Simulation summary

Within rev-vdW-DF2, the reaction AlH3(N(CH3)3)* → AlH2(N(CH3)3)* + H* on Al/Ni-terminated NiAl(110) precovered with 2.1 PF3 per nm² (0.94 nm² cell) (remark: this method missed its lab check on clean surfaces' barriers) is found to have an activation barrier from the adsorbed reactant of 0.07 eV, an energy of the transition state relative to the gas-phase reactant of -2.05 eV and an energy of the transition state less that on the clean surface, both relative to the gas of -0.20 eV.

Ru_i in amorphous Ge2As3Se5 (ground-state site in each structural model, averaged over models) was studied in DD-PBE0 on r2SCAN geometries (remark: not checked against measurements; a learned potential made the glass; the guest binds to a flaw of the glass in some cells), where its transition level above valence band (+2/+1) equals 0.24 eV, its transition level above valence band (+1/0) equals 0.52 eV and its transition level above valence band (0/-1) equals 1.23 eV.